Relaxed structures from a DFT study of the etch step *PH + HCl(g) → Cl (on 1 Ga) + *PH-H (HCl splitting its H-Cl bond; once the site has reacted with 1 HCl) on bare GaP(110)

They can include metastable forms and reference structures, such as a clean host or a free molecule. Learned potentials proposed many of the starting structures, and made any amorphous part.

A slab (Cl2Ga30H2P30), relaxed in r2SCAN+rVV10 with the first 24 atoms held:
64
Lattice="11.5331 0 0 0 10.8735 0 0 0 25" pbc="T T F"
P 1.923 1.507 6
P 5.767 1.509 6
P 9.61 1.507 6
P 1.922 6.945 6.001
P 5.767 6.945 6
P 9.611 6.945 6.001
Ga 0 0.376 6.609
Ga 3.845 0.375 6.609
Ga 7.688 0.375 6.609
Ga 0 5.812 6.609
Ga 3.845 5.813 6.609
Ga 7.689 5.813 6.609
Ga 1.923 2.694 8.055
Ga 5.767 2.695 8.055
Ga 9.611 2.694 8.055
P 0 4.058 8.123
P 3.844 4.06 8.124
P 7.689 4.06 8.124
Ga 1.922 8.131 8.055
Ga 5.767 8.131 8.055
Ga 9.611 8.131 8.055
P 0 9.496 8.125
P 3.844 9.496 8.125
P 7.689 9.496 8.125
P 1.92 1.371 10.045
P 5.766 1.357 10.013
P 9.614 1.37 10.046
Ga 3.831 5.457 10.036
Ga 7.702 5.457 10.036
P 1.909 6.826 10.047
P 9.624 6.826 10.046
Ga 0 5.426 10.052
P 5.766 6.822 10.051
Ga 0.001 10.864 10.057
Ga 3.831 10.861 10.064
Ga 7.701 10.863 10.062
Ga 5.766 2.792 11.872
P 3.813 4.065 11.946
P 7.72 4.064 11.945
Ga 1.92 2.652 12.048
Ga 9.614 2.655 12.046
P 0.001 4.03 11.966
Ga 1.925 8.133 12.043
Ga 9.611 8.132 12.042
P 0.001 9.507 11.998
P 3.844 9.502 11.986
P 7.688 9.497 11.981
Ga 5.763 8.126 12.054
Ga 0.003 0.377 13.544
Ga 0.001 5.789 13.471
Ga 3.833 5.808 13.472
Ga 7.699 5.807 13.47
Ga 7.797 0.158 13.737
P 5.763 1.364 13.721
Ga 3.734 0.136 13.773
P 1.914 1.525 14.129
P 9.621 1.524 14.129
P 1.913 6.93 14.091
P 5.767 6.899 14.09
P 9.619 6.929 14.089
H 5.775 2.193 14.867
Cl 4.193 9.813 15.732
H 5.829 9.8 15.695
Cl 7.335 9.809 15.745
